Computed values

| compound | symmetry | method | computed band gap [eV] |
|---|---|---|---|
| zinc indium scandium oxide (Zn₄InScO₇) | P6₃/mmc | mBJ | 3.01 |